Calculated properties

A 2D form of ordered In$_{0.5}$Ga$_{0.5}$S was studied in PBE (remark: doubtful), where its VBM depth below vacuum equals 6.41 eV.

The (10$\bar{1}$0) surface of In$_2$AlGa$_3$N$_6$ [P31m] (4.9 Å film) was studied in optB88-vdW, where its VBM depth below vacuum equals 5.26 eV.

Within PBE, the (010) surface of ordered Sn$_{0.5}$Si$_{0.5}$O$_2$ [Cmmm] (6.5 Å film) is found to have a VBM depth below vacuum of 7.53 eV.

Within rVV10, the (0001) surface of β-Si$_3$N$_4$ (7.3 Å film) is found to have a VBM depth below vacuum of 5.92 eV.

Within PBE+D3(BJ), a 2D form of Sb$_2$Se$_3$ [Pnma] (2 layers) is found to have a conduction band minimum below the vacuum level of 4.22 eV. When Sb2Se3 (Pnma) is measured, the electron affinity is 4.15 eV.

The (010) surface of Rb2Pd3Se4 [Fddd] (11.3 Å film) was studied in revPBE, where its workfunction equals 3.79 eV.

SnTiZr$_2$O$_8$ [I$\bar{4}$m2] was studied in SevenNet-0 (machine-learned potential), where its average volume per atom equals 13.2 Å³/atom.

The (001) surface of keatite (SiO$_2$) (9.1 Å film) was studied in PBEsol, where its surface energy equals 1.96 J m⁻². In the lab, SiO2 (phase not stated) shows a mean surface energy of 0.2577 J/m² (powder, filler surface in air, sum of dispersion and polar components, gravimetric wetting measurement).